Calculated properties

Formula, Case, Functional, Remark, Result
the gas-phase abstraction Rh(EtCp)(chd) + OH → Rh(cyclo[C(CHCH3)CHCHCHCH])(chd) + H2O, "chd: 1,3-cyclohexadiene", PW6B95-D3(BJ)//ωB97X-D3(BJ), the same calculation in ωB97M-V missed its lab check on transition metals' reaction enthalpies, ΔrH(298 K) -124.5 kJ mol⁻¹
exchange reaction NbF5(g) + Ga(CH3)3(g) → Nb(CH3)F4(g) + Ga(CH3)2F(g), -, CCSD(T)//ωB97X-D3(BJ), not checked against measurements, ΔrH(298 K) 28.8 kJ mol⁻¹
the gas-phase protolysis TaI5 + CH3CH2OH → Ta(CH3CH2O)I4 + HI, -, ωB97M-V//ωB97X-D3(BJ), this method missed its lab check on transition metals' reaction enthalpies, "ΔrH(298 K) -70.1 kJ mol⁻¹; ΔrG(100 °C, 1 bar) -67.7 kJ mol⁻¹; ΔrG(200 °C, 1 bar) -66.8 kJ mol⁻¹; ΔrG(300 °C, 1 bar) -65.9 kJ mol⁻¹; ΔrG(400 °C, 1 bar) -65.0 kJ mol⁻¹"
gas-phase proton-transfer reaction VOCl3 + N2H4 → VO(NH2NH)Cl2 + HCl, -, CCSD(T)//ωB97X-D3(BJ), the same calculation in ωB97M-V missed its lab check on transition metals' reaction enthalpies, ΔrH(298 K) -24.7 kJ mol⁻¹
the gas-phase protolysis Pt(CH3)3Cp + CH3SH → Pt(CH3S)(CH3)2Cp + CH4, -, r²SCAN-D4//ωB97X-D3(BJ), the same calculation in ωB97M-V missed its lab check on transition metals' reaction enthalpies, ΔrH(298 K) -73.8 kJ mol⁻¹
gas-phase ligand exchange Ni(CH2CHCH2)Cp + Ga(CH3)3 → Ni(CH3)Cp + Ga(CH2CHCH2)(CH3)2, -, r²SCAN-D4//ωB97X-D3(BJ), not checked against measurements, ΔrH(298 K) 146.6 kJ mol⁻¹
oxidative addition Ru(tmm)(CO)2(g) + SiH4(g) → RuH(SiH3)(tmm)(CO)2(g), tmm: trimethylenemethane, CCSD(T)//ωB97X-D3(BJ), "the same calculation in ωB97M-V missed its lab check on transition metals' reaction enthalpies; a species has a lower, rearranged form; the bond is only partly broken in the product", ΔrH(298 K) -117.6 kJ mol⁻¹
gas-phase proton-transfer reaction Al(CH3)2(OH) + H2O → Al(CH3)(OH)2 + CH4, -, ωB97M-V//ωB97X-D3(BJ), -, "ΔrH(298 K) -140.2 kJ mol⁻¹; ΔrG(100 °C, 1 bar) -133.6 kJ mol⁻¹; ΔrG(200 °C, 1 bar) -132.0 kJ mol⁻¹; ΔrG(300 °C, 1 bar) -130.5 kJ mol⁻¹; ΔrG(400 °C, 1 bar) -128.9 kJ mol⁻¹"
exchange reaction In(C2H5)2(CH3)(g) + Zn(C2H5)2(g) → In(C2H5)3(g) + Zn(C2H5)(CH3)(g), -, PW6B95-D3(BJ)//ωB97X-D3(BJ), not checked against measurements, ΔrH(298 K) -3.9 kJ mol⁻¹
gas-phase proton-transfer reaction SiBr2(OH)2 + H2O → SiBr(OH)3 + HBr, -, r²SCAN-D4//ωB97X-D3(BJ), -, ΔrH(298 K) -28.2 kJ mol⁻¹
gas-phase proton-transfer reaction Ta(NH2)I4 + NH3 → Ta(NH2)2I3 + HI, -, r²SCAN-D4//ωB97X-D3(BJ), the same calculation in ωB97M-V missed its lab check on transition metals' reaction enthalpies, ΔrH(298 K) 29.0 kJ mol⁻¹
gas-phase ligand exchange Ti(CH3)2Cp2 + AlCl3 → Ti(CH3)Cp2Cl + Al(CH3)Cl2, -, PBE0-D3(BJ)//ωB97X-D3(BJ), not checked against measurements, ΔrH(298 K) -52.6 kJ mol⁻¹
"Nb(CH3)3Cl2 + SiCl2 → Nb(SiCl3)(CH3)3Cl (insertion, gas phase)", -, CCSD(T)//ωB97X-D3(BJ), the same calculation in ωB97M-V missed its lab check on transition metals' reaction enthalpies, ΔrH(298 K) -95.8 kJ mol⁻¹
the gas-phase oxygen transfer Pt(CH2CHCH2)2 + N2O → PtO(CH2CHCH2)2 + N2, -, CCSD(T)//ωB97X-D3(BJ), "the same calculation in ωB97M-V missed its lab check on transition metals' reaction enthalpies; a species has a lower, rearranged form", ΔrH(298 K) -35.0 kJ mol⁻¹
gas-phase proton-transfer reaction TaHCl4 + H2 → TaH2Cl3 + HCl, -, PBE0-D3(BJ)//ωB97X-D3(BJ), the same calculation in ωB97M-V missed its lab check on transition metals' reaction enthalpies, ΔrH(298 K) 133.0 kJ mol⁻¹
gas-phase ligand exchange Cu(dmap)2 + Al(CH3)3 → Cu(dmap)(CH3) + Al(dmap)(CH3)2, dmap: 1-dimethylamino-2-propoxide, r²SCAN-D4//ωB97X-D3(BJ), not checked against measurements, ΔrH(298 K) -65.2 kJ mol⁻¹